r2SCAN + one-dimensional multiphonon theory with HSE06 coupling gives F on O's site next to a vacancy of Ga in beta-Ga2O3 [C2/m] (on the Ga site with 4 O neighbours at a mean 1.84 Å and the O site with 3 Ga neighbours at a mean 1.91 Å, net spin 2 μB at charge 0 and 1 μB at charge -1) (remark: the host also self-traps holes; from an extrapolated curve; near or past the s-wave limit, so it only shows fast capture; such values missed their lab check badly, and real capture can be far faster) a direct NMP hole capture cross section, 300 K, charge state -1 of 3.6e-14 cm².

HISS + one-dimensional multiphonon theory with HSE06 coupling gives P incorporated on the Si sublattice neighboring a vacancy on the Si sublattice in 4H-SiC (hk configuration on the Si sublattice, M = 3 μB (q = 0) and 2 μB (q = -1), metastable geometry in the 0 charge state) (remark: from an extrapolated curve; other routes probably dominate; such values missed their lab check badly, and real capture can be far faster) a direct NMP hole capture cross section, 300 K, charge state -1 of 2.6e-23 cm².

HSE06 + one-dimensional multiphonon theory predicts that Ti incorporated on the In sublattice neighboring a vacancy on the In sublattice in bixbyite In2O3 (6-fold O-coordinated In site (mean distance 2.18 Å) and 6-fold O-coordinated In site (mean distance 2.19 Å), total magnetic moment 2 μB for q = +2 and 1 μB for q = +1) (remark: the same atoms are lower as another defect; from an extrapolated curve; other routes probably dominate; such values missed their lab check badly, and real capture can be far faster) has a direct NMP electron capture cross section, 300 K, charge state +2 of 1.9e-16 cm², a direct NMP electron capture cross section, 150 K, charge state +2 of 4.3e-17 cm², a direct NMP electron capture cross section, 450 K, charge state +2 of 5.7e-16 cm², a nonradiative electron capture coefficient at room temperature, direct multiphonon emission, for a center initially in charge state +2 of 4.8e-09 cm³/s and an apparent activation energy for thermally activated electron capture, from σn(T) near 300 K, capture at charge +2 of 0.07 eV.

DD-r2SCAN + one-dimensional multiphonon theory with HSE06 coupling gives a substitutional Al atom neighboring an O interstitial in diamond cubic Si (total spin moment of 1 μB in the 0 charge state and 0 μB in the -1 charge state) (remark: one charge is never the lowest (negative U); from an extrapolated curve; near or past the s-wave limit, so it only shows fast capture; such values missed their lab check badly, and real capture can be far faster) a direct NMP hole capture cross section, 300 K, charge state -1 of 6.1e-13 cm².

HSE06 + one-dimensional multiphonon theory predicts that F incorporated on the O sublattice in wurtzite BeO [P6_3mc] (total spin moment of 0 μB in the -1 charge state and 1 μB in the -2 charge state) (remark: one charge is never the lowest (negative U); such values missed their lab check badly, and real capture can be far faster) has a direct NMP electron capture cross section, 300 K, charge state -1 of 3.9e-24 cm², a direct NMP electron capture cross section, 450 K, charge state -1 of 2.6e-22 cm², a nonradiative electron capture coefficient at room temperature, direct multiphonon emission, for a center initially in charge state -1 of 6e-17 cm³/s and an apparent activation energy for thermally activated electron capture, from σn(T) near 300 K, capture at charge -1 of 0.28 eV.

r2SCAN + one-dimensional multiphonon theory with HSE06 coupling predicts that a vacancy on the Al sublattice in rhombohedral LaAlO3 [R-3c] (total spin moment of 1 μB in the -2 charge state and 0 μB in the -3 charge state) (remark: one charge is never the lowest (negative U); from an extrapolated curve; near or past the s-wave limit, so it only shows fast capture; such values missed their lab check badly, and real capture can be far faster) has a direct NMP hole capture cross section, 300 K, charge state -3 of 2.6e-14 cm².

r2SCAN + one-dimensional multiphonon theory with HSE06 coupling predicts that B incorporated on the Si sublattice in sinoite (Si2N2O) (total spin moment of 1 μB in the 0 charge state and 0 μB in the -1 charge state) (remark: from an extrapolated curve; near or past the s-wave limit, so it only shows fast capture; depends on where the coupling is taken; such values missed their lab check badly, and real capture can be far faster) has a direct NMP hole capture cross section, 300 K, charge state -1 of 4.4e-12 cm².

r2SCAN + one-dimensional multiphonon theory with HSE06 coupling gives Sb incorporated on the Ga sublattice in zinc-blende GaP [F-43m] (total spin moment of 1 μB in the +1 charge state and 0 μB in the 0 charge state) (remark: other routes probably dominate; such values missed their lab check badly, and real capture can be far faster) a direct NMP hole capture cross section, 300 K, charge state 0 of 2e-24 cm².